DFT results

Calculations on an isolated sheet of S8Se2Ta2W3 in Cm (1-layer) with r²SCAN+D3(BJ) yield a cleavage energy of 0.5 J/m2. Calculations on Ba5Ca(10-10) surface in P-62m (film thickness 19.1 Å) with r²SCAN+SOC (remark: doubtful: the cells may differ in a second way, such as a distortion that only some of them made, so their differences needn't come from the stated change) yield a density of states within about 0.2 eV of the Fermi level of 1.634 states/eV per atom.